Calculated properties

| crystal | symmetry | method | result |
|---|---|---|---|
| HfZr | C2/m | r²SCAN | wavelength (dip in reflectance) 700 nm; reflectance (dip in reflectance) 57 % |
| rhombohedral BaAuAl₂ | #166 | r²SCAN | formation energy -0.52 eV/atom |
| tetragonal Mg₂SeS | #122 | r2SCAN shifted to the HSE06 gap | refractive index at long wavelengths 2.03; electronic permittivity 4.13; refractive index at 589 nm 2.10; birefringence at long wavelengths 0.001; birefringence at 589 nm 0.000; Abbe number 21 |
| monoclinic MgCoMn₃O₈ | #12 | r2SCAN+U | other spins edge below the valence band top 0.55 eV; other spins edge above the conduction band bottom 0.62 eV |
| La3Ga | P21/m | r²SCAN | formation energy -0.33 eV/atom |
| orthorhombic La₃Cu₂Ge₃ | #63 | r²SCAN | mean Bader charge (La) 1.44 e; mean Bader charge (Cu) -0.48 e; mean Bader charge (Ge) -1.13 e |
| LaAgAsO | P4/nmm | r²SCAN | field gradient Vzz (La) 10.5 ×10²¹ V/m²; field gradient's asymmetry (La) 0.00; quadrupole coupling size (La) 52.4 MHz; highest NQR line (La) 11.2 MHz; field gradient Vzz (Ag) 1.26 ×10²¹ V/m²; field gradient's asymmetry (Ag) 0.00 |
| tetragonal NbMoNi₁₄ | #123 | r²SCAN | resistivity times mean free path along worst axis 24.9 ×10⁻¹⁶ Ω m²; spin polarisation of current 6 % |
| monoclinic Ca₆PN₂ | #12 | r²SCAN | site moments (P) 0.05 μB |
| La7Br12Cl | R-3 | HSE | calculated least direct gap 0.26 eV; calculated band gap with spin-orbit coupling 0.26 eV; calculated least direct gap with spin-orbit coupling 0.26 eV |
| Mg30CoCrO32 | P4/mmm | r2SCAN+U | electrons per atom (filled shells, Co 3d) 7.9; band centre from the valence band top (filled shells, Co 3d) -0.73 eV; electrons per atom (filled shells, Cr 3d) 4.1; band centre from the valence band top (filled shells, Cr 3d) -4.86 eV; electrons per atom (filled shells, O 2p) 5.5; band centre from the valence band top (filled shells, O 2p) -5.34 eV |
| trigonal Rh₂PtIn₃ | #164 | r²SCAN | resistivity times mean free path along worst axis 15.4 ×10⁻¹⁶ Ω m² |
| orthorhombic C₅H₄ClN₃O₂ | #62 | r2SCAN+rVV10 | distance to the next valence band 0.00 eV |
| trigonal CoPd₂O₆ | #162 | r2SCAN+U+rVV10 | shear modulus 50.8 GPa; Young's modulus 126 GPa; Poisson ratio 0.24; density 6.30 g/cm³; hydrostatic bulk modulus 46.1 GPa; universal anisotropy index 9.3 |
| orthorhombic PtAu₆In | #38 | r²SCAN | states at the Fermi level per eV per atom of its element (Pt 5d) 0.40; states at the Fermi level per eV per atom of its element (Au 5d) 0.11; states at the Fermi level per eV per atom of its element (In 5s) 0.10; states at the Fermi level per eV per atom of its element (In 5p) 0.48 |
| tetragonal Mg₂Ge | #129 | r²SCAN | width of hyperbolic range 0.14 eV; mean interband ε2 from 800 to 2500 nm 2.6 |
| Co2Ni5Cu | Immm | r²SCAN | volume 10.8 Å³/atom |
| HfCr2CP | Cmcm | r²SCAN | magnetisation 0.13 T; spin polarisation at Fermi level -5 % |
| trigonal Zr₂NiPd₃Al₂ | #156 | r²SCAN | electrons per atom (filled shells, Al 3p) 2.4; band centre from the Fermi level (filled shells, Al 3p) -2.94 eV |
| Y2FePt4Si3 | P-4m2 | r²SCAN | plasma frequency 3.68 eV; rms Fermi velocity 5.23 ×10⁵ m/s; resistivity times mean free path 19.4 ×10⁻¹⁶ Ω m²; lowest plasma frequency 0.88 eV; highest plasma frequency 4.47 eV; resistivity times mean free path along best axis 13.2 ×10⁻¹⁶ Ω m² |
| orthorhombic LiCuPtO₄ | #74 | r2SCAN shifted to the HSE06 gap | refractive index at long wavelengths 2.48; electronic permittivity 6.14; refractive index at 589 nm 2.89; birefringence at long wavelengths 0.044; birefringence at 589 nm 0.286; onset of direct absorption at 1 per μm 2.08 eV |
| orthorhombic Mg₇Ni₂In₂ | #71 | r²SCAN | mean Bader basin volume (Mg) 7.9 Å³; mean Bader basin volume (Ni) 38.9 Å³; mean Bader basin volume (In) 39.1 Å³ |
| orthorhombic Cu₂SbAs | #38 | r²SCAN | states at the Fermi level 0.35 per eV per atom |
| orthorhombic ScCo₆Zn₆ | #71 | r²SCAN | states at the Fermi level per eV per atom of its element (Sc 3d) 0.62; states at the Fermi level per eV per atom of its element (Co 3d) 0.33; states at the Fermi level per eV per atom of its element (Zn 3d) 0.007 |